a vacuum-separated ZrO2 (011) slab containing 8 cation layers and constructed from the monoclinic structure (space group P21/c) (bare) was studied in r2SCAN on r2SCAN+rVV10 geometries (remark: not checked against measurements), where its γ_surf (mean of both faces) equals 1.59 J/m2, its energy with respect to the bulk monoclinic (P21/c) phase equals 470.3 meV per cation and its abs. face-to-face vacuum-level offset equals 0.00 eV. Within HSE06 ΔSCF on r2SCAN geometries, an In atom (neighbours O at 2.11, 2.16, 2.19 and 2.29 Å; H at 1.77 Å; nearest metal Zn at 3.12 Å; 1.77 Å from the defect) at interstitial H (charge -1; as H on metal; nearest metals In at 1.8 Å, In at 2.9 Å, Zn at 3.3 Å, In at 3.4 Å and Zn at 3.5 Å) in underdense amorphous InGaZnO4 of density 5.24 g/cm³ (remark: not checked against measurements; a learned potential made the glass; usually not the lowest form at this charge; without the cell's charged background, about 0.2 eV higher per unit of positive charge) is found to have an In 3d core-level shift (CLS) from the mean In binding energy in the pristine film of -0.24 eV. The etch step (*Si)(*SiH)2SiCl + HCl(g) → (*SiH)2SiCl2 + *SiH (HCl breaking the Si-Si back bond) on Si(110):H (1 H per top Si) (1.25 nm² cell) was studied in RPBE//r2SCAN+rVV10 (remark: not checked against measurements), where its pre-reaction adsorption energy (negative = favorable) equals 0.00 eV and its product energy minus the sum of the isolated reactant energies equals -0.10 eV. A Mo atom (in F5Mo; bonded to 5 F, and to O of the surface) of reacted MoF6 (split into F5Mo (on O and Ti) and F (on Ti)) on bare anatase TiO2(101) (coverage 0.86 per nm²) was studied in r2SCAN ΔSCF on r2SCAN+rVV10 geometries (remark: its lab check passed, but had no case like this; its calibration, in a metal, may not carry over; other products may be lower; less sure, as electrons probably drifted into a level that the hole pulls down; functionals disagree widely; less sure for a transition metal in a compound), where its binding energy Eb of the molybdenum 3d5/2 level with respect to the vacuum level of the surface without adsorbates (calibrated to one measured line) equals 240.08 eV. Within LAK on r2SCAN geometries, a Ga atom (bonded to 4 O; 3.39 Å from the defect) at an O vacancy holding one H (charge +1; as H on metal; the missing O was bonded to 3 In and 1 Ga; nearest metals Ga at 1.7 Å, In at 2.2 Å, In at 2.5 Å, Ga at 3.3 Å and In at 3.4 Å) in a-InGaO (In:Ga = 3:1) (remark: such values missed their lab check; a learned potential made the glass) is found to have a ⁷¹Ga C_Q of 20.8 MHz. An O atom (bonded to 1 In and 3 Zn; 2.68 Å from the defect) at an O vacancy holding two H (charge 0; as two H on metals; the missing O was bonded to 1 In, 1 Ga and 2 Zn; nearest metals Ga at 1.8 Å, Zn at 1.8 Å, Zn at 2.5 Å, In at 2.9 Å and Zn at 3.5 Å) in amorphous In-Ga-Zn oxide (In:Ga:Zn = 1:3:6) was studied in HSE06 on r2SCAN geometries (remark: such values missed their lab check; a learned potential made the glass; includes a lasting rearrangement of the glass), where its NQCC C_Q for ¹⁷O equals 2.15 MHz. An O atom (bonded to 3 In and 1 Zn; 3.49 Å from the defect) at interstitial H (charge +1; as a hydroxyl; nearest metals Zn at 2.4 Å, In at 2.4 Å, In at 2.7 Å, In at 2.8 Å and In at 3.0 Å) in amorphous In-Ga-Zn-O (In:Ga:Zn = 4:2:3) was studied in LAK on r2SCAN geometries (remark: such values missed their lab check; a learned potential made the glass), where its NQCC C_Q for ¹⁷O equals 3.05 MHz. Within HSE06 on r2SCAN geometries, ZnO (P63mc) with Lu on 6.25% of the Zn sites (2.6×10²¹ cm⁻³) (periodic array of neutral dopants, at the undoped r2SCAN lattice, no spin-orbit coupling) (remark: not checked against measurements) is found to have an EF − E_CBM of 1.815 eV.